When Ag on W's site in W (Im-3m) is calculated with DFT-r2SCAN (remark: the same calculation in PBEsol missed its lab check), the relaxation volume ΔV_rel is 1.0 Å^3, the biaxial strain coefficient of the formation energy, (110) plane, tensile strain positive is -24 meV/% and the dE_f/dε (uniaxial stress ∥ [100], tensile ε > 0) is -9 meV/%.
When breakdown of Ti(NH3)Br3 already adsorbed on N/Ti-terminated TiN(100) into TiBr3* and NH3* is calculated with optB88-vdW//rev-vdW-DF2 (remark: this method puts whole depositions too far uphill), the reaction energy with each species adsorbed separately is 0.27 eV.
We ran HSE06 on r2SCAN geometries on C on In's site at the antiphase boundary on (110) in InP (F-43m) (after sliding sideways from the ideal structure, charge +1) (remark: not checked against measurements; the reference site may not be converged) and found that its segregation energy at the site closest to the fault plane (negative = bound) is -0.977 eV.
We ran optB88-vdW//r2SCAN+rVV10 on the reaction SiH2(NEt2)2 → SiH2(NEt2)2* (between the inhibitors; SiH2(NEt2)2 = bis(diethylamino)silane) at a full inhibitor layer of (dimethylamino)trimethylsilane (bound by SiMe3(NMe2) → SiC5H14N* + ½ H2; 1.9 per nm²) on clean ruthenium (0001) surface (1.57 nm² supercell) (remark: not checked against measurements; other bonds change too; the inhibitors move aside, over an unknown barrier) and found that its reaction energy before product desorption, relative to the separated reactants is -1.45 eV.
We ran r2SCAN+rVV10//rev-vdW-DF2 on the reaction AlH(CH3)2* + TiF4* → AlH(CH3)2F* + TiF3* on Al-terminated Al3Ti(110) (remark: this method puts whole depositions too far uphill; may include the slab's own magnetism) and found that its reaction energy with each species adsorbed separately is 0.55 eV.
We ran rev-vdW-DF2 with HSE06 band edges on Ge on Zr's site in HfZrO4 (Cmmm) (with the pure elements as reservoirs) (remark: not checked against measurements) and found that its formation energy (EF = Eg/2) is 6.05 eV and its thermodynamically stable charge state at EF = E_VBM + Eg/2 is 0.00 e.
We ran HSE06+rVV10 on r2SCAN+rVV10 geometries on one Li atom on suspended single-layer 1H-WSe2 with a vacancy cluster of one W plus three nearest-neighbour Se atoms, cut from the top face (remark: not checked against measurements; leaving the opening costs more) and found that its out-of-plane diffusion barrier across the sheet from the top side, from the landing site is 0.28 eV and its permeation barrier through the sheet from the lower side, relative to the adsorption site where the atom lands is 0.18 eV.
We ran optB86b-vdW on r2SCAN geometries on a Pt-on-Ru substitution (Pt_Ru) in AlRu (Pm-3m) (element-rich limits at μi = μi(pure element) or where a vacancy formation energy reaches zero, other compounds neglected) (remark: not checked against measurements) and found that its heat of solution of bulk platinum at the Ru-rich limit is -1.38 eV and its heat of solution of bulk platinum at the Al-rich limit is -2.64 eV.